DFT results

[r²SCAN+rVV10] BaAlGaPo4 [I222]: cell volume per atom = 37.3 Å3/atom
[r²SCANh] Cs3Au2Br [Immm, no. 71]: calculated band-gap energy = 3.35 eV
[DFT-PBEsol] ScTiSnN [P6_3mc, no. 186]: formation energy = -1.32 eV per atom
[PBEsol+D3] InAl4P5 [R3m, no. 160]: calculated minimum direct band gap = 1.976 eV